Calculated properties

Compound  Space group  Case  Theory  Remark  Result
O vacancy with added NH near the interface of amorphous Al2O3 on bixbyite In2O3(001)  -  d_int = 0.1 Å (in a-Al2O3, from interface #1)  DFT-HSE06  one site in one model  net spin magnetic moment in charge state 0 0.00 μ_B
MoP  P-6m2, #187  Cu substitutional on Mo  RPBE on r2SCAN geometries  not checked against measurements  Cu impurity formation energy, referenced to bulk Cu and bulk Mo 2.28 eV
LaPd2Si2  I4/mmm  r2SCAN structure  r2SCAN + Boltzmann transport with a constant mean free path  not checked against measurements  orbital magnetoresistance with the field perpendicular to the current (three-axis average, field × mean free path = 100 T nm) 0.79 %; orbital magnetoresistance with the field perpendicular to the current (three-axis average, field × mean free path = 1000 T nm) 20 %; longitudinal orbital magnetoresistance Δρ/ρ at Bℓ = 100 T nm, averaged over three axes 0.25 %; longitudinal orbital magnetoresistance Δρ/ρ at Bℓ = 1000 T nm, averaged over three axes 9.5 %
α-Ti  -  Si–vacancy pair (V_Ti–Si_Ti), lowest-energy structure on the migration pathway  DFT-PBEsol  a rival form or path lies close; this method missed its lab check  trace of the relaxation volume tensor -13.5 Å3
single Ni atom on free-standing monolayer 1H-WSe2 with one Se of the top layer substituted by O  -  -  r2SCAN+rVV10  this method missed its lab check; a site away from the opening is lower  E_b at the lowest-energy site, relative to the free atom (positive = bound) 2.59 eV; energy at the most stable site relative to bulk Ni 2.25 eV; energy relative to an adatom on the pristine sheet at its deepest site 0.00 eV
step in which adsorbed Ru(CH2CHCHCH2)(CO)3 and adsorbed O react to give adsorbed Ru(CH2CHCHCH2)(CO)2 and adsorbed CO2 on Ru(0001)  -  -  optB88-vdW//rev-vdW-DF2  the same calculation in rev-vdW-DF2 missed its lab check; the saddle is only one stage's, and another may be higher; DFT didn't follow the whole path  transition-state energy relative to the separately adsorbed reactants 2.21 eV
MoO2Cl2 adsorbed on bare wurtzite-phase ZnO(10-10)  -  coverage 0.75 per nm², reacted: split into MoO2Cl (on O and Zn) and Cl (on Zn), 1 Mo-Cl bond opened  rev-vdW-DF2//r2SCAN+rVV10  not checked against measurements; other products may be lower  adsorption energy with surface reaction, referenced to the gas-phase molecule (exothermic negative) -2.70 eV
N on O's site in amorphous InGaZnO4 of low density (4.75 g/cm³)  -  Fermi level at the conduction band minimum, against ½N2 and ½O2  HSE06 (relaxed in HSE06)  a learned potential made the glass; not checked against measurements, and a related check on crystals missed  site-to-site standard deviation of the formation energy in charge state +1 0.48 eV; site-to-site standard deviation of the formation energy in charge state 0 0.20 eV; site-to-site standard deviation of the formation energy in charge state -1 0.31 eV
amorphous InGaO_x (In/Ga = 3/1)  -  In atom (with a share of the trapped electrons; neighbours O at 2.08, 2.10, 2.19, 2.27 and 2.38 Å; nearest metal In at 3.05 Å; 5.49 Å from the defect) at interstitial H (charge -1; as a hydroxyl; nearest metals In at 2.6 Å, Ga at 2.6 Å, In at 2.8 Å, In at 2.8 Å and In at 3.1 Å)  r2SCAN ΔSCF  not checked against measurements; a learned potential made the glass; it may ionize in a larger cell; metals trap two of the electrons, and in HSE06 such forms are almost never as stable as charge +1; includes a lasting rearrangement of the glass; without the cell's charged background, about 0.2 eV higher per unit of positive charge  In 3d core-level binding energy shift relative to the In average in the defect-free film -0.80 eV
gaseous Ta(SiH3)F3  -  name: trifluoro(silyl)tantalum  ωB97M-V//ωB97X-D3(BJ)  not checked against measurements  adiabatic ionization energy 7.26 eV
iPr-dad adsorbed on Al/Co-terminated CoAl(110)  -  iPr-dad: 1,4-diisopropyl-1,4-diazabutadiene  rev-vdW-DF2  -  d(N_ads–Al_surf), shortest 1.98 Å; d(N_ads–Co_surf), shortest 2.05 Å; d(C_ads–Co_surf), shortest 2.00 Å; maximum C-C bond length within the adsorbate 1.53 Å; maximum C–N bond distance in the adsorbate 1.50 Å
ZnEt2 adsorbed on bare α-MoO3(010)  -  molecularly adsorbed at 0.77 per nm²  r2SCAN+rVV10  the program warned about an electronic state; the gap nearly closes, so it's sensitive to the cell and method; at best metastable, as a reacted form is lower in r2SCAN+rVV10  net QTAIM charge of the adsorbate 0.88 e; shift in the local vacuum level above the surface upon adsorption -1.20 eV; absolute net spin population of the adsorbate from Hirshfeld analysis 0.96 μ_B
alpha-quartz SiO2  -  vacancy–F complex (V_O–F_O), charge 0, spin 1/2, about C1 symmetry, nucleus: Si with 2 O at 1.65 Å and 1 Si at 2.40 Å, part of the defect and with the most spin  PBEsol on HSE06 geometries  the isotropic part lacks core polarization  ²⁹Si isotropic hyperfine coupling constant -570 MHz; anisotropic ²⁹Si hyperfine constant b (A∥ = a + 2b) -64.0 MHz
the reaction BH3* + I* → BH2* + HI* on Mo(321)  -  -  harmonic transition-state theory on optB88-vdW//rev-vdW-DF2  the same calculation in rev-vdW-DF2 missed its lab check on barriers  log10 of the forward rate constant in s⁻¹ at 200 °C, per site at unit coverages -12.9; log10 of the forward rate constant in s⁻¹ at 300 °C, per site at unit coverages -8.2; log10 of the forward rate constant in s⁻¹ at 400 °C, per site at unit coverages -4.9; common logarithm of the rate constant of the back reaction in s⁻¹ per site, at 300 °C and unit coverages 7.0
amorphous GaZnO_x (Ga/Zn = 1/2)  -  O atom (bonded to 2 Ga and 1 Zn; to 2 Ga and 2 Zn without the defect; 2.93 Å from the defect) at an O vacancy holding two H (charge 0; as two H on metals; the missing O was bonded to 2 Ga and 1 Zn; nearest metals Ga at 1.8 Å, Zn at 2.0 Å, Zn at 2.5 Å, Zn at 2.6 Å and Zn at 3.5 Å)  DFT-r2SCAN  such values missed their lab check; a learned potential made the glass; includes a lasting rearrangement of the glass  oxygen-17 quadrupolar coupling C_Q 4.29 MHz; electric-field-gradient (EFG) asymmetry η 0.56
gaseous CH2SiMe3  -  name: trimethylsilylmethyl radical  ωB97M-V without VV10//ωB97X-D3(BJ)  not checked against measurements  average static electronic dipole polarizability 11.6 Å3